{"compound": "Cd3SiO5(101) slab", "space_group": "#129", "method": "r2SCAN", "IP [eV]": 5.99}
{"compound": "CaMgSnS4", "space_group": "Pmc21", "system": "(010) surface", "method": "r²SCAN+rVV10", "IP [eV]": 6.39}